{"compound": "V2MoRu intermetallic", "space_group": "Fm-3m, No. 225", "method": "r2SCAN", "formation energy [eV/atom]": -0.31}
{"compound": "zirconium cobalt tin telluride (Zr2Co2SnTe)", "space_group": "R3m, No. 160", "method": "r2SCAN+rVV10", "formation energy [eV/atom]": -0.66}
{"compound": "SnBNSe", "space_group": "P2_1, No. 4", "method": "r2SCAN+rVV10", "formation energy [eV/atom]": -0.90}
{"compound": "alpha-MoO3", "space_group": "Pnma", "method": "r2SCAN+U", "formation energy [eV/atom]": -1.87, "observed": "formation enthalpy = -180 kcal/mol"}
{"compound": "fluorite-type AuGa2", "method": "r2SCAN", "formation energy [eV/atom]": -0.23}
{"compound": "stoiberite (Cu5V2O10)", "method": "r2SCAN+U", "formation energy [eV/atom]": -1.44}
{"compound": "calcium lanthanum silver oxide (CaLaAg2O4)", "space_group": "P4/mmm, No. 123", "method": "r2SCAN", "formation energy [eV/atom]": -1.86}
{"compound": "osmium tungsten telluride (OsW2Te4)", "space_group": "P1, No. 1", "method": "r2SCAN+rVV10", "formation energy [eV/atom]": -0.09}
{"compound": "BaB2C2", "space_group": "I4/mcm", "method": "r2SCAN", "formation energy [eV/atom]": -0.30}
{"compound": "C16H20B2N2", "space_group": "P-1, No. 2", "method": "r2SCAN+D4", "formation energy [eV/atom]": 0.01}
{"compound": "Be6B2S", "space_group": "Immm, No. 71", "method": "r2SCAN", "formation energy [eV/atom]": -0.14}
{"compound": "MgZnAsI", "space_group": "P-3m1, No. 164", "method": "r2SCAN", "formation energy [eV/atom]": -0.72}
{"compound": "Cs5SnSbP2", "space_group": "Pnma, No. 62", "method": "r2SCAN+rVV10", "formation energy [eV/atom]": -0.55}
{"compound": "ThCr2Si2-type BaRu2As2", "method": "r2SCAN", "formation energy [eV/atom]": -0.81}
{"compound": "Cs3NiO3", "space_group": "P-1", "method": "r2SCAN+U", "formation energy [eV/atom]": -1.27}
{"compound": "potassium gallium selenide (KGaSe2)", "space_group": "C2/c, No. 15", "method": "revTPSS", "formation energy [eV/atom]": -1.01}
{"compound": "titanium oxide (Ti3O4)", "space_group": "Cmc2_1, No. 36", "method": "r2SCAN+U", "formation energy [eV/atom]": -2.99}
{"compound": "NdThSbS", "space_group": "R3m", "method": "r2SCAN", "formation energy [eV/atom]": -1.69}
{"compound": "titanium niobium oxide (TiNb2O3)", "space_group": "P4/mmm, No. 123", "method": "r2SCAN+U", "formation energy [eV/atom]": -2.40}
{"compound": "ordered Na1.5Li0.5PdH6", "space_group": "P-4m2, No. 115", "method": "r2SCAN+rVV10", "formation energy [eV/atom]": -0.23}
{"compound": "ScAlCO", "space_group": "P-3m1", "method": "r2SCAN+rVV10", "formation energy [eV/atom]": -1.78}
{"compound": "indium gallium nitride (InGa2N3)", "space_group": "Cmc2_1, No. 36", "method": "r2SCAN", "formation energy [eV/atom]": -0.44}
{"compound": "strontium ruthenium arsenide (SrRu2As2)", "space_group": "I4/mmm, No. 139", "method": "r2SCAN", "formation energy [eV/atom]": -0.77}
{"compound": "NaCa2GdFe4Ti8O24", "space_group": "Pmm2, No. 25", "method": "r2SCAN+U", "formation energy [eV/atom]": -2.98}
{"compound": "CaPt3S4", "space_group": "Pm-3n", "method": "r2SCAN+rVV10", "formation energy [eV/atom]": -0.95}
{"compound": "SmBiV2W2O12", "space_group": "Pc, No. 7", "method": "r2SCAN+U", "formation energy [eV/atom]": -2.49}
{"compound": "strontium bismuth oxide (Sr2Bi2O7)", "space_group": "Imma, No. 74", "method": "r2SCAN", "formation energy [eV/atom]": -1.88}
{"compound": "CaY3O2N2", "space_group": "P4/mmm, No. 123", "method": "r2SCAN", "formation energy [eV/atom]": -2.56}
{"compound": "MnNi4Al3", "space_group": "Im-3m", "method": "r2SCAN", "formation energy [eV/atom]": -0.57}
{"compound": "Pd5BH4", "space_group": "I4/m, No. 87", "method": "r2SCAN", "formation energy [eV/atom]": -0.08}
{"compound": "LaScP2O2N4", "space_group": "C2/c", "method": "HSE06", "formation energy [eV/atom]": -1.84}
{"compound": "scandium indium germanide (Sc2InGe2)", "space_group": "P4/mbm, No. 127", "method": "r2SCAN", "formation energy [eV/atom]": -0.65}